crystal  space group  theory  energy of formation [eV per atom]
CuAl2PN4  I-4, No. 82  DFT (r2SCAN)  -0.94
Zn3Al2Ge3As8  I-43m  r2SCAN+rVV10  -0.27
monazite NdVO4  -  DFT (r2SCAN)  -3.24
chalcopyrite-type LiPN2  -  DFT (r2SCAN)  -0.96
rhombohedral BiAlO3  -  DFT (r2SCAN)  -2.26
ordered CsMg4Sb0.5As2.5  P4/mmm, No. 123  DFT (r2SCAN)  -0.78
Nb14IrAl6C7  P63/m  DFT (r2SCAN)  -0.57
Mg12Hf11CrB47C  Cm  DFT (r2SCAN)  -0.55
ZrGeO3  R-3  DFT (r2SCAN)  -2.55
CaYMgNbO6  P21, No. 4  DFT (r2SCAN)  -3.34
ordered WSe0.5S1.5  Pnma, No. 62  DFT (r2SCAN)  -0.83
MoSn16Ge15Si31As  P1, No. 1  DFT (r2SCAN)  0.14
Th2Ir2Pt4Ga  C2/m  DFT (r2SCAN)  -0.98
Au2In2SeF6  Fd-3m  DFT (r2SCAN)  -1.98
La11AgAl6B60  Pmm2  DFT (r2SCAN)  -0.57
VO2(IO3)  P2, No. 3  r2SCAN+D4  -1.37